Computed values

Calculations on a freestanding ZrO$_2$ membrane with (111) faces and 8 cation layers, derived from the polar oIII polymorph (Pca2_1) (polar axis c, with 4 H2O taken up on each face per 46 Å² cell) with LDA on r2SCAN+rVV10 geometries (remark: the same calculation in r2SCAN+rVV10 missed its lab check; includes the effect of the field from its faces' net charge) yield a ΔE$_{ads}$ per H$_2$O vs. the bare slab (exothermic if negative) of -1.523 eV.
With LDA on r2SCAN+rVV10 geometries, we obtain for a freestanding HfO$_2$ membrane with (001) faces and 6 cation layers, derived from the polar oIII polymorph (Pca2_1) (polar axis c, with 1 × (O²⁻ added on the positive face and O²⁻ taken off on the negative face) per 26 Å² cell, faces named by its polarization as cut) (remark: not checked against measurements; the film left that phase as it relaxed, and what it became depends on the search; rough, as the bare film leaves this phase) a formation energy per surface charge pair, referenced to the bare film (negative values are favorable) of 0.002 eV.